Simulation summary

crystal & symmetry & functional & volume [Å³/atom] \\
\hline
orthorhombic TiNbSi₂ & Immm & PET-OMat-S (machine-learned potential) & 15.4 \\